Computed values

compound  theory  remark  S_undoped(300 K) with DOS scattering [μV K⁻¹]  S_undoped(600 K) with DOS scattering [μV K⁻¹]  S_undoped(900 K) with DOS scattering [μV K⁻¹]
CdI2-type HfTe2  r²SCAN + spin-orbit coupling  The undoped crystal's own electrons and holes change the coefficient by 10 μV/K or more up to 10²⁰ per cm³ at 300 K, up to 10²⁰ at 600 K and up to 10²¹ at 900 K, and the second set's often at heavier doping and lower temperature too. Those values, of which some even have their sign reversed, hang on the overlap, and on giving electrons and holes the same relaxation time. r2SCAN can close a real gap. HSE06 gives these bands no gap  16  34  37